First-principles data

the homogeneous gas reaction PtCl2(CO)2 + SiHCl → Pt(SiHCl2)Cl(CO)2 (bond insertion) was studied in ωB97X-D3(BJ), where its Hirshfeld atomic charge q(Pt) in the product equals 0.20 e and its Hirshfeld atomic charge q(Si) in the product equals 0.20 e.